First-principles data

K₂DyHoSe₄ in P2/m was studied in r2SCAN+rVV10, where its mean Bader basin volume (K) equals 21.1 Å³, its mean Bader basin volume (Dy) equals 16.5 Å³, its mean Bader basin volume (Ho) equals 16.1 Å³ and its mean Bader basin volume (Se) equals 37.8 Å³.
Within r2SCAN+rVV10, BaSbI in Cmcm is found to have a mean Bader basin volume (Ba) of 28.6 Å³, a mean Bader basin volume (Sb) of 37.4 Å³ and a mean Bader basin volume (I) of 52.7 Å³.
Within r2SCAN, NbVRu in P4/nmm is found to have a mean Bader basin volume (Nb) of 16.8 Å³, a mean Bader basin volume (V) of 10.3 Å³ and a mean Bader basin volume (Ru) of 18.0 Å³.
ordered Ti₂In₀.₅Ga₂.₅ in P4/m was studied in r2SCAN, where its mean Bader basin volume (Ti) equals 12.0 Å³, its mean Bader basin volume (In) equals 22.1 Å³ and its mean Bader basin volume (Ga) equals 18.4 Å³.
LuCu5 in F-43m was studied in r2SCAN, where its mean Bader basin volume (Lu) equals 13.6 Å³ and its mean Bader basin volume (Cu) equals 13.7 Å³.
Within r2SCAN, Ca4Ir7As6 in Im-3m is found to have a mean Bader basin volume (Ca) of 11.4 Å³, a mean Bader basin volume (Ir) of 19.6 Å³ and a mean Bader basin volume (As) of 17.9 Å³.
Cs₂HgSeBr₆ in I4/mmm was studied in r2SCAN+rVV10, where its mean Bader basin volume (Cs) equals 41.8 Å³, its mean Bader basin volume (Hg) equals 22.2 Å³, its mean Bader basin volume (Se) equals 21.4 Å³ and its mean Bader basin volume (Br) equals 38.2 Å³.
Within r2SCAN+rVV10, C₄H₉NO₃ in P2₁2₁2₁ is found to have a mean Bader basin volume (C) of 6.8 Å³, a mean Bader basin volume (H) of 4.5 Å³, a mean Bader basin volume (O) of 16.9 Å³ and a mean Bader basin volume (N) of 13.8 Å³.
Ba₂LaZn₂TaO₈ in P4/mmm was studied in r2SCAN, where its mean Bader basin volume (Ba) equals 21.8 Å³, its mean Bader basin volume (La) equals 17.5 Å³, its mean Bader basin volume (Zn) equals 9.8 Å³, its mean Bader basin volume (Ta) equals 8.9 Å³ and its mean Bader basin volume (O) equals 12.9 Å³.
MgAu₂Al₃ in Pmc2₁ was studied in r2SCAN, where its mean Bader basin volume (Mg) equals 6.1 Å³, its mean Bader basin volume (Au) equals 35.0 Å³ and its mean Bader basin volume (Al) equals 9.4 Å³.
Pa(HPO₃)₂ in P3̄m1 was studied in r2SCAN+rVV10, where its mean Bader basin volume (Pa) equals 18.2 Å³, its mean Bader basin volume (H) equals 10.0 Å³, its mean Bader basin volume (P) equals 3.6 Å³ and its mean Bader basin volume (O) equals 17.5 Å³.
BiBO₃ (bismuth orthoborate) in R3̄c was studied in r2SCAN, where its mean Bader basin volume (Bi) equals 17.7 Å³, its mean Bader basin volume (B) equals 1.7 Å³ and its mean Bader basin volume (O) equals 15.3 Å³.
Y2Ag3Zn in Pmm2 was studied in r2SCAN, where its mean Bader basin volume (Y) equals 16.7 Å³, its mean Bader basin volume (Ag) equals 24.9 Å³ and its mean Bader basin volume (Zn) equals 20.7 Å³.
Within r2SCAN, Sc₄In₅Al₂ in P2/m is found to have a mean Bader basin volume (Sc) of 13.1 Å³, a mean Bader basin volume (In) of 28.1 Å³ and a mean Bader basin volume (Al) of 21.9 Å³.
VAu7 in Fm-3m was studied in r2SCAN, where its mean Bader basin volume (V) equals 11.3 Å³ and its mean Bader basin volume (Au) equals 18.2 Å³.
Within r2SCAN+rVV10, Ti3Sn5S12 in Pm is found to have a mean Bader basin volume (Ti) of 9.0 Å³, a mean Bader basin volume (Sn) of 21.2 Å³ and a mean Bader basin volume (S) of 25.7 Å³.